crystal & system & functional & remark & log10 of the net rate per site in s⁻¹, ignoring competing reactions (150 °C) & log10 of the net rate per site in s⁻¹, ignoring competing reactions (250 °C) & log10 of the net rate per site in s⁻¹, ignoring competing reactions (350 °C) & log10 of the net rate per site in s⁻¹, ignoring competing reactions (450 °C) \\
\hline
α-cristobalite SiO₂(101) surface with 4.9 Cl atoms per nm² & reaction Cl* + SiMe3(NMe2) → NMe2* + SiMe3Cl (SiMe3(NMe2) = (dimethylamino)trimethylsilane), 1.63 nm² cell, gas at 10 Pa & transition-state theory on r2SCAN+rVV10 & this method missed its lab check on sticking probabilities & -19.1 & -16.1 & -14.0 & -12.5 \\